DFT results

hexagonal ditungsten trinitride, oxygen replacing nitrogen (O_N) (3-fold site), 1 in 24; SCAN+rVV10; density of states within about 0.4 eV of the Fermi level: 0.329 states/eV per atom
Hf8C4N (space group R-3m), zirconium replacing hafnium (Zr_Hf) (3-fold site), 1 in 16; HSE06; density of states within about 0.4 eV of the Fermi level: 0.269 states/eV per atom
Al4Zr2C5 (space group C2/m), Pb substituting for Al (site 1 of 2), 1 in 12; r2SCAN; density of states within about 0.4 eV of the Fermi level: 0.103 states/eV per atom
Ta3As (space group P1), neutral C interstitial, 32-atom cell; PBEsol; density of states within about 0.4 eV of the Fermi level: 0.570 states/eV per atom
Pd2In3 (space group P-3m1), niobium replacing palladium (Nb_Pd), 5.56% Nb; r2SCAN; density of states within about 0.4 eV of the Fermi level: 0.329 states/eV per atom
YIn3N4 (space group Pm-3m), neutral vacant nitrogen site (Vac_N) (next to 6 In), 32-atom cell; PBEsol; density of states within about 0.4 eV of the Fermi level: 0.153 states/eV per atom
ZrAuCu (space group P-6m2); LDA; density of states within about 0.4 eV of the Fermi level: 0.630 states/eV per atom
Zr6PdSn2 (space group P31m); r2SCAN+SOC; density of states within about 0.4 eV of the Fermi level: 0.892 states/eV per atom